First-principles data

Task: estimate the SOGGA result for the (0001) surface of TaCo3 in P63/mmc (8.2 Å film) (remark: doubtful: it includes the strain energy of another functional's geometry).
Answer: surface energy 3.05 J/m2